Calculated properties

InAg2Mg3 [P4/mmm, No. 123] by DFT-r2SCAN => average Bader charge of Mg 1.53 e, average Bader charge of Ag -1.67 e, average Bader charge of In -1.26 e
TlKRb2Cl6 [P2_1/c, No. 14] by r2SCAN+rVV10 => average Bader charge of Rb 0.88 e, average Bader charge of K 0.85 e, average Bader charge of Tl 1.42 e, average Bader charge of Cl -0.67 e
Ag6YLa2 [P6/mmm, No. 191] by DFT-r2SCAN => average Bader charge of La 1.43 e, average Bader charge of Y 1.69 e, average Bader charge of Ag -0.76 e
Al7CuLa2 [P4mm, No. 99] by DFT-r2SCAN => average Bader charge of La 1.34 e, average Bader charge of Cu -2.09 e, average Bader charge of Al -0.08 e
Al2(SO4)(OH)3Cl·6H2O [C2/c, No. 15] by r2SCAN+rVV10 => average Bader charge of Al 2.61 e, average Bader charge of H 0.64 e, average Bader charge of S 4.09 e, average Bader charge of Cl -0.72 e, average Bader charge of O -1.40 e
UHg2TlCl6 [Fm-3m, No. 225] by r2SCAN+U => average Bader charge of Tl 0.84 e, average Bader charge of Hg 0.03 e, average Bader charge of U 2.54 e, average Bader charge of Cl -0.57 e
TaSr3P3O [Pnma, No. 62] by r2SCAN+rVV10 => average Bader charge of Sr 1.49 e, average Bader charge of Ta 1.85 e, average Bader charge of P -1.67 e, average Bader charge of O -1.33 e
K2H3PO8Se [Pc, No. 7] by DFT-r2SCAN => average Bader charge of K 0.90 e, average Bader charge of H 0.67 e, average Bader charge of P 3.87 e, average Bader charge of Se 2.95 e, average Bader charge of O -1.33 e
Nb3Se3S [P6_3/m, No. 176] by DFT-r2SCAN => average Bader charge of Nb 1.28 e, average Bader charge of Se -0.85 e, average Bader charge of S -1.27 e
Pt4YLa [F-43m, No. 216] by DFT-r2SCAN => average Bader charge of La 1.51 e, average Bader charge of Y 1.77 e, average Bader charge of Pt -0.82 e
yttrium pentaborate [P2_1/c, No. 14] by DFT-r2SCAN => average Bader charge of Y 2.38 e, average Bader charge of B 2.44 e, average Bader charge of O -1.62 e
AlCuMg [Fmmm, No. 69] by DFT-r2SCAN => average Bader charge of Mg 1.49 e, average Bader charge of Cu -1.99 e, average Bader charge of Al 0.50 e
Ru2InO6 [P-3m1, No. 164] by DFT-r2SCAN => average Bader charge of In 2.03 e, average Bader charge of Ru 1.90 e, average Bader charge of O -0.97 e
PdZnCs2Cl6 [I4/mmm, No. 139] by r2SCAN+rVV10 => average Bader charge of Cs 0.88 e, average Bader charge of Zn 1.18 e, average Bader charge of Pd 0.71 e, average Bader charge of Cl -0.61 e
titanium disulfide [P6_3mc, No. 186] by r2SCAN+rVV10 => average Bader charge of Ti 1.86 e, average Bader charge of S -0.93 e
FeCr3Ti2 [R-3m, No. 166] by DFT-r2SCAN => average Bader charge of Ti 1.27 e, average Bader charge of Cr -0.48 e, average Bader charge of Fe -1.09 e
SnIn2ZnCl6 [P1, No. 1] by r2SCAN+rVV10 => average Bader charge of Zn 1.17 e, average Bader charge of In 0.81 e, average Bader charge of Sn 1.24 e, average Bader charge of Cl -0.67 e
K2Tl2CrCl6 [C2/m] by r2SCAN+U+rVV10 => average Bader charge of K 0.85 e, average Bader charge of Tl 0.73 e, average Bader charge of Cr 1.38 e, average Bader charge of Cl -0.76 e
Ni2SeO3F2 [Pnma, No. 62] by r2SCAN+U => average Bader charge of Ni 1.45 e, average Bader charge of Se 2.12 e, average Bader charge of O -1.16 e, average Bader charge of F -0.77 e
NpAgNa2Se4 [P2/m, No. 10] by DFT-r2SCAN => average Bader charge of Na 0.86 e, average Bader charge of Ag 0.45 e, average Bader charge of Np 1.91 e, average Bader charge of Se -1.02 e
Rb4ScNp3S8 [R-3m] by r2SCAN+rVV10 => average Bader charge of Rb 0.79 e, average Bader charge of Sc 1.89 e, average Bader charge of Np 1.87 e, average Bader charge of S -1.34 e
ZrO6S [Pnma, No. 62] by DFT-r2SCAN => average Bader charge of Zr 2.79 e, average Bader charge of S 4.19 e, average Bader charge of O -1.16 e
Ac4AuS7 [C2/m] by r2SCAN+rVV10 => average Bader charge of Au 0.20 e, average Bader charge of Ac 2.09 e, average Bader charge of S -1.22 e
Cu5Pt2 [C2/c, No. 15] by DFT-r2SCAN => average Bader charge of Pt -0.57 e, average Bader charge of Cu 0.23 e